r²SCAN gives KMnP (space group P4/nmm) a theoretical energy band gap of 1.25 eV.

r2SCAN+SOC gives p-type carriers in Cs$_{2}$Te$_{3}$ (space group Cmc2$_{1}$) (remark: The undoped crystal's own electrons and holes change the coefficient by 10 μV/K or more up to 10¹⁸ per cm³ at 600 K and up to 10¹⁹ at 900 K, and the second set's often at heavier doping and lower temperature too. Those values, of which some even have their sign reversed, hang on the gap, and on giving electrons and holes the same relaxation time. r2SCAN usually makes a gap too narrow. HSE06 gives these bands a gap of 1.08 eV) a thermoelectric power (TEP) at room temperature with doping of 1e+18 per cubic centimetre of 687 μV K⁻¹, a thermoelectric power (TEP) at room temperature with doping of 1e+19 per cubic centimetre of 489 μV K⁻¹, a thermoelectric power (TEP) at room temperature with doping of 1e+20 per cubic centimetre of 291 μV K⁻¹ and a thermoelectric power (TEP) at room temperature with doping of 1e+21 per cubic centimetre of 94 μV K⁻¹.